crystal	system	theory	¹¹⁵In nuclear quadrupole coupling constant [MHz]	EFG asymmetry (Vxx − Vyy)/Vzz	∫(ρ↑ − ρ↓) dV over the atom's Voronoi cell [electrons]	s-projected spin magnetization within the atom's PAW sphere [electrons]	p-orbital spin population in the atom's PAW sphere [electrons]
bixbyite In2O3	point defect Tc_In, charge +3, spin 1/2, on the In site with 6 O at a mean 2.19 Å, about C2 symmetry, nucleus: In with 5 O at 2.12 to 2.18 Å, 3.49 Å from the atom with the most spin, mean of 2 alike	HSE	230	0.42	0.002	0.001	0.001